When the (010) face of Al2Se3 (Cc) (13.4 Å film) is calculated with r2SCAN, the mean distance to the nearest neighbour is 2.355 Å, the distance between the film's outermost nuclei is 13.31 Å and the shortest distance between two atoms is 2.292 Å. When a neutral Ga interstitial in InGa2SbAs2 (P3m1) (24-atom cell) is calculated with LDA, the density of states within about 0.4 eV of the Fermi level is 0.126 states/eV per atom. When a neutral Al vacancy in InAlSe3 (R3c) (30-atom cell, from the pure elements) is calculated with PET-OMAD-S (machine-learned potential), the formation energy is 3.83 eV. We ran optB86b-vdW on TiVSi4 (F222) (remark: doubtful: it includes the strain energy of another functional's geometry) and found that its formation energy is -0.50 eV/atom. When neutral antisite Sb on the Nb sublattice (SbNb) in NbFeSb (F-43m) (24-atom cell) is calculated with r2SCAN, the mean outward shift of the defect site's first shell of neighbours is 0.021 Å and the largest shift of a host atom is 0.045 Å. We ran PBEsol on the (001) surface of MnP-type PdSi (Pnma) (15.2 Å film) and found that its mean distance to the nearest neighbour is 2.423 Å, its distance between the film's outermost nuclei is 14.09 Å and its shortest distance between two atoms is 2.400 Å. We ran PBE on Ge3Si5 (Cm) and found that its lattice constant a is 13.07 Å, its lattice constant b is 3.946 Å and its lattice constant c is 6.830 Å. We ran LDA on the (010) surface of alpha-HGaO2 (Pnma) (6.0 Å film) and found that its electron affinity is 4.84 eV. We ran PET-MAD-S 1.6+D3(BJ) (machine-learned potential) on MoAsF (R3m) and found that its volume is 16.2 Å³/atom. When NbWS4 (Pm) is calculated with PBE+D3(BJ), the formation energy is -1.06 eV/atom. We ran revTPSS on S substituting for P (SP) (next to 6 Ru and 3 Sc) in ScRuP (P-62m) (16.7% S) and found that its density of states within about 0.4 eV of the Fermi level is 0.419 states/eV per atom. When Ge substituting for Ga in A15 Mo3Ga (Pm-3n) (1 in 8) is calculated with WC, the density of states within about 0.4 eV of the Fermi level is 0.457 states/eV per atom. When the (100) face of FeCo4 (C2/m) (3.6 Å film) is calculated with PBEsol, the work function is 4.76 eV. We ran r2SCAN on MgZnTe2 (R3m) and found that its lattice constant a is 4.436 Å, its lattice constant c is 21.90 Å, its density is 4.604 g/cm³, its mean distance to the nearest neighbour is 2.688 Å and its shortest distance between two atoms is 2.652 Å. When Zr3TiCo4Sb4 (P-43m) is calculated with LAK (remark: doubtful: it includes the strain energy of another functional's geometry), the energy of mixing from TiCoSb and ZrCoSb in the F-43m structure is 13.24 meV/atom. We ran PBEsol on a neutral N interstitial in LaIn2N3 (P-3m1) (24-atom cell, from the pure elements) and found that its formation energy is 2.22 eV.